Simulation summary

| Formula | System | Method | Remark | Result |
|---|---|---|---|---|
| reaction of F⁻ with the SiH(SiH₃)₂–Cl cluster model of halogen-etched Si that breaks the Si–Cl bond in water | extra explicit waters: 3, etchant: 1 M, mechanism: associative | LC-ωPBE-D3(BJ)/SMD//B3LYP-D4 | this method missed its lab check; no saddle was found, so a constrained structure stands in for it | ΔG(isolated reactants → transition state 2) for cleavage of the Si–Cl bond at 25 °C 12.4 kJ/mol |
| H₂PO₄⁻-induced splitting of the Al–O bond in a water-solvated aluminum silicate cluster (Al(OH)₂(H₂O)-OSi(OH)₃) | microsolvated by 3 extra waters, 1 mol/L etchant, metal binds the entering ligand first | r2SCAN-D4/SMD//B3LYP-D4 | this method missed its lab check; in ωB97M-V/SMD it lies below a neighboring minimum, so is no barrier from that side; includes the metal's uptake of water; the metal may hold too few waters; forms with a further bridge, which can be much lower, were left out | ΔG of TS2 vs. separated reactants (H transfer, 25 °C) -42.0 kJ/mol |
| Si–O bond cleavage in Si(OH)F₂-OSiH₃ (a cluster model of SiO₂) by HF in aqueous solution | extra explicit waters: 3, etchant: 1 M, mechanism: associative | DLPNO-CCSD(T)/CBS//B3LYP-D4 plus ωB97M-V/SMD solvation | this method missed its lab check; in ωB97M-V/SMD it lies below a neighboring minimum, so is no barrier from that side | ΔG of TS2 vs. separated reactants (H transfer, 25 °C) 33.6 kJ/mol |
| HF₂⁻-induced Si–N bond breaking in water at the Si(NH₂)-NH vertex of a Si₄(NH)₆ cage that represents silicon nitride and carries H at its remaining vertices | extra explicit waters: 3, etchant: 1 M, mechanism: associative | LC-ωPBE-D3(BJ)/SMD//B3LYP-D4 | this method missed its lab check; in ωB97M-V/SMD it lies below a neighboring minimum, so is no barrier from that side | ΔG(isolated reactants → transition state 2) for cleavage of the Si–N bond at 25 °C -9.1 kJ/mol |
| the aqueous cleavage of the Ge-O bond of Ge(OH)3-OH by HF with H3O⁺ | 3 further explicit waters, etchant at 1 mol/L, its parts already together, associative path | LC-ωPBE-D3(BJ)/SMD//B3LYP-D4 | this method missed its lab check; in ωB97M-V/SMD it lies below a neighboring minimum, so is no barrier from that side | ΔG of TS2 vs. separated reactants (H transfer, 25 °C) 16.7 kJ/mol |
| Si(CH₃)(OH)₂–OSiH₃ + HF (aqueous Si–O cleavage, low-k organosilicate cluster model) | extra explicit waters: 3, etchant: 1 M, mechanism: associative | ωB97M-V/SMD//B3LYP-D4 | this method missed its lab check; in ωB97M-V/SMD it lies below a neighboring minimum, so is no barrier from that side | ΔG of TS2 vs. separated reactants (H transfer, 25 °C) 59.1 kJ/mol; ΔG‡ for Si-O bond cleavage via TS3 measured from the separated reactants at 25 °C 42.8 kJ/mol |
| the aqueous cleavage of the B-O bond of [B(OH)F2-OSiH3]⁻ (a cluster model of borosilicate glass) by HF | 3 further explicit waters, etchant at 1 mol/L, dissociative path | r2SCAN-D4/SMD//B3LYP-D4 | this method missed its lab check; no saddle was found, so a constrained structure stands in for it | ΔG‡(TS2) with respect to the separated reactants for B–F bond formation at 25 °C 65.1 kJ/mol |
| the aqueous cleavage of the Si-O bond of Si(CH3)(OH)2-OH (a cluster model of a low-k organosilicate) by HF | 3 further explicit waters, etchant at 1 mol/L, associative path | ωB97M-V/SMD//B3LYP-D4 | this method missed its lab check; in ωB97M-V/SMD it lies below a neighboring minimum, so is no barrier from that side | Gibbs free energy of TS2 (2 H transfers) relative to the separated reactants at 25 °C 65.9 kJ/mol; ΔG‡ for Si-O bond cleavage via TS3 measured from the separated reactants at 25 °C 24.8 kJ/mol |
| aqueous cleavage of the Si-O bond of Si(OSi(OH)3)2(OH)-OSi(OH)3 (a cluster model of SiO2) by HF | extra explicit waters: 3, etchant: 1 M, mechanism: associative | ωB97M-V/C-PCM//B3LYP-D4 | this method missed its lab check; in ωB97M-V/SMD it lies below a neighboring minimum, so is no barrier from that side | G_rel of transition state 2 (H transfer and Si–O bond rupture, 25 °C, zero at the isolated reactants) 54.2 kJ/mol |
| H₃PO₄-aided aqueous reaction of water with the SiO₂ model cluster Si(OSiH₃)₂F-OSiH₃ that breaks the Si–O bond | extra explicit waters: 3, etchant: 1 M, mechanism: associative | LC-ωPBE-D3(BJ)/SMD//B3LYP-D4 | this method missed its lab check; in ωB97M-V/SMD it lies below a neighboring minimum, so is no barrier from that side | ΔG of TS2 vs. separated reactants (H transfer, 25 °C) 50.0 kJ/mol; relative Gibbs energy of the third transition state (hydrogen transfer, 25 °C, separated reactants = 0) 53.1 kJ/mol; ΔG‡ of TS4 (Si–O bond scission) measured from the separated reactants at 25 °C 56.6 kJ/mol |
| Si–N scission of a water-solvated silicon nitride cluster (SiF₃-NHSiH₃) by HF in combination with the H₃O⁺ cation | associative reaction path, 1 M etchant as a preformed complex, 3 added explicit waters | ωB97M-V/SMD//B3LYP-D4 | this method missed its lab check; in ωB97M-V/SMD it lies below a neighboring minimum, so is no barrier from that side | ΔG of TS2 vs. separated reactants (H transfer, 25 °C) 17.3 kJ/mol |
| the aqueous cleavage of the Si-N bond of Si(NHSiH3)2(NH2)-NH2 (a cluster model of silicon nitride) by OH⁻ | 3 further explicit waters, etchant at 1 mol/L, associative path | DLPNO-CCSD(T)/CBS//B3LYP-D4 plus ωB97M-V/SMD solvation | this method missed its lab check; in ωB97M-V/SMD it lies below a neighboring minimum, so is no barrier from that side | ΔG of TS2 vs. separated reactants (H transfer, 25 °C) 42.9 kJ/mol; ΔG‡ for Si-N bond cleavage via TS3 measured from the separated reactants at 25 °C 17.0 kJ/mol |
| Si–N bond cleavage in Si(NH₂)₃-NHSi(NH₂)₃ (silicon nitride cluster model) via acid hydrolysis with aqueous H₃O⁺ | extra explicit waters: 3, etchant: 1 M, mechanism: associative | PBE0-D3(BJ)/SMD//B3LYP-D4 | this method missed its lab check; in ωB97M-V/SMD it lies below a neighboring minimum, so is no barrier from that side | ΔG of TS2 vs. separated reactants (H transfer, 25 °C) -49.2 kJ/mol; Gibbs energy ΔG of the 2-fold H-transfer transition state TS4 referenced to the separate reactants at 25 °C -45.2 kJ/mol; relative Gibbs energy of TS5 (H transfer, 25 °C, separated reactants = 0) -41.3 kJ/mol |
| the aqueous cleavage of the Si-N bond of Si(NH2)3-NHSiH3 (a cluster model of silicon nitride) by NH2OH (by its O) | 3 further explicit waters, etchant at 1 mol/L, associative path | PBE0-D3(BJ)/SMD//B3LYP-D4 | this method missed its lab check; in ωB97M-V/SMD it lies below a neighboring minimum, so is no barrier from that side | ΔG of TS2 vs. separated reactants (H transfer, 25 °C) 42.6 kJ/mol |
| scission of the Si-N bond of Si(NHSiH₃)₂F-NHSiH₃ (a Si3N4 model cluster) by NH₂O⁻ in aqueous solution | extra explicit waters: 3, etchant: 1 M, mechanism: associative | ωB97M-V/SMD//B3LYP-D4 | this method missed its lab check; in ωB97M-V/SMD it lies below a neighboring minimum, so is no barrier from that side | ΔG of TS2 vs. separated reactants (H transfer, 25 °C) 20.9 kJ/mol |
| aqueous oxidation of the Si-H bond of Si(OH)-H on an edge of a ten-atom cage cut from silicon and capped with H, as on a (100) face (a cluster model of silicon) by HO2⁻ | reactants plus 3 explicit H2O, etchant conc. 1 M, multistep oxidative route | ωB97M-V/C-PCM//B3LYP-D4 | this method missed its lab check; probably too high, as this functional overestimates saddles with a long O-O bond | G(TS2) − G(separated reactants) for H–O bond making, Si–H and O–O bond breaking and H transfer at 25 °C 43.9 kJ/mol |